We ran rev-vdW-DF2 on a Cd atom occupying a Mg lattice site (next to 4 Mg and 12 Zn) in Mg3TiZn8 (P3m1, No. 156) (1 out of 9) and found that its density of states N(E) averaged over approximately EF ± 0.4 eV is 0.518 states/eV per atom.